1. Sr2Cu2ZrS5 in C2/m, at 300 K: r²SCAN single-grain lattice thermal conductivity κl (a axis, 100 nm grain) 1.1 W/(m K), b-axis lattice thermal conductivity of a single 100 nm grain 2.6 W/(m K), intragranular κ_lat along the c axis (grain size 100 nm) 0.91 W/(m K)
2. MnSO4 in Cmcm, evaluated at temperature T = 600 K: r2SCAN+U single-grain lattice thermal conductivity κl (a axis, 100 nm grain) 2.4 W/(m K), b-axis lattice thermal conductivity of a single 100 nm grain 1.5 W/(m K), intragranular κ_lat along the c axis (grain size 100 nm) 1.8 W/(m K)
3. CrCaP2O7 in P-1, evaluated at temperature T = 300 K: r2SCAN+U single-grain lattice thermal conductivity κl (a axis, 100 nm grain) 2.8 W/(m K), b-axis lattice thermal conductivity of a single 100 nm grain 3.9 W/(m K), intragranular κ_lat along the c axis (grain size 100 nm) 2.2 W/(m K)
4. SrCaZnSb2 in Cmc21, at 300 K: r2SCAN+rVV10 single-grain lattice thermal conductivity κl (a axis, 100 nm grain) 1.9 W/(m K), b-axis lattice thermal conductivity of a single 100 nm grain 1.3 W/(m K), intragranular κ_lat along the c axis (grain size 100 nm) 1.1 W/(m K)
5. NiCaSi2O6 in C2/c, evaluated at temperature T = 300 K: r2SCAN+U single-grain lattice thermal conductivity κl (a axis, 100 nm grain) 4.5 W/(m K), b-axis lattice thermal conductivity of a single 100 nm grain 4.1 W/(m K), intragranular κ_lat along the c axis (grain size 100 nm) 8.1 W/(m K)
6. Sr2CuB2O6 in C2/m, evaluated at temperature T = 300 K: r²SCAN single-grain lattice thermal conductivity κl (a axis, 100 nm grain) 1.5 W/(m K), b-axis lattice thermal conductivity of a single 100 nm grain 4.2 W/(m K), intragranular κ_lat along the c axis (grain size 100 nm) 2.7 W/(m K)
7. AgMnLa2As2O2 in P-4m2, evaluated at temperature T = 600 K: r²SCAN (remark: metallic, and in good metals electrons carry most of the heat; the lattice part leaves out scattering by electrons, so may be too high) single-grain lattice thermal conductivity κl (a axis, 100 nm grain) 1.8 W/(m K), b-axis lattice thermal conductivity of a single 100 nm grain 1.8 W/(m K), intragranular κ_lat along the c axis (grain size 100 nm) 0.45 W/(m K)
8. CaRbAs in P4/nmm, evaluated at temperature T = 300 K: r2SCAN+rVV10 single-grain lattice thermal conductivity κl (a axis, 100 nm grain) 1.8 W/(m K), b-axis lattice thermal conductivity of a single 100 nm grain 1.8 W/(m K), intragranular κ_lat along the c axis (grain size 100 nm) 0.76 W/(m K)
9. SnNd2S5 in Pbam, evaluated at temperature T = 300 K: r²SCAN single-grain lattice thermal conductivity κl (a axis, 100 nm grain) 1.5 W/(m K), b-axis lattice thermal conductivity of a single 100 nm grain 2.0 W/(m K), intragranular κ_lat along the c axis (grain size 100 nm) 3.1 W/(m K)
10. AuGeP in C2, evaluated at temperature T = 600 K: r²SCAN single-grain lattice thermal conductivity κl (a axis, 100 nm grain) 4.5 W/(m K), b-axis lattice thermal conductivity of a single 100 nm grain 6.9 W/(m K), intragranular κ_lat along the c axis (grain size 100 nm) 7.4 W/(m K)
11. MoFe2O4 in C2/m, evaluated at temperature T = 600 K: r2SCAN+U single-grain lattice thermal conductivity κl (a axis, 100 nm grain) 5.6 W/(m K), b-axis lattice thermal conductivity of a single 100 nm grain 5.7 W/(m K), intragranular κ_lat along the c axis (grain size 100 nm) 6.0 W/(m K)
12. inverse spinel SnMg2O4 in Imma, evaluated at temperature T = 300 K: r²SCAN single-grain lattice thermal conductivity κl (a axis, 100 nm grain) 9.5 W/(m K), b-axis lattice thermal conductivity of a single 100 nm grain 14 W/(m K), intragranular κ_lat along the c axis (grain size 100 nm) 9.3 W/(m K)
13. Ba7Br2Cl12 in P-6, evaluated at temperature T = 300 K: r2SCAN+rVV10 single-grain lattice thermal conductivity κl (a axis, 100 nm grain) 0.38 W/(m K), b-axis lattice thermal conductivity of a single 100 nm grain 0.38 W/(m K), intragranular κ_lat along the c axis (grain size 100 nm) 0.51 W/(m K)
14. Cr2Se3 in P-31c, at 300 K: r²SCAN (remark: metallic, and in good metals electrons carry most of the heat; the lattice part leaves out scattering by electrons, so may be too high) single-grain lattice thermal conductivity κl (a axis, 100 nm grain) 4.9 W/(m K), b-axis lattice thermal conductivity of a single 100 nm grain 4.9 W/(m K), intragranular κ_lat along the c axis (grain size 100 nm) 2.6 W/(m K)
15. SrGeS2 in Pm, evaluated at temperature T = 300 K: r²SCAN single-grain lattice thermal conductivity κl (a axis, 100 nm grain) 1.8 W/(m K), b-axis lattice thermal conductivity of a single 100 nm grain 2.4 W/(m K), intragranular κ_lat along the c axis (grain size 100 nm) 1.8 W/(m K)
16. ZnTiB2O6 in P2_1/c, evaluated at temperature T = 600 K: r²SCAN single-grain lattice thermal conductivity κl (a axis, 100 nm grain) 2.1 W/(m K), b-axis lattice thermal conductivity of a single 100 nm grain 1.7 W/(m K), intragranular κ_lat along the c axis (grain size 100 nm) 2.2 W/(m K)